crystal  symmetry  case  functional  remark  work function [eV]  lab value
two layers of pseudomorphic Co on Cu(100)  -  -  r2SCAN+rVV10  the added element's arrangement is assumed  4.46  -
Ir(111) with a quarter monolayer of I  -  -  PBEsol  the added element's arrangement is assumed  4.06  -
Ru  P63/mmc  (01-19) surface, unreconstructed, vicinal to (0001)  PBEsol  not checked against measurements  4.88  Ru (hcp, P63/mmc): work function 4.71 eV (298 K)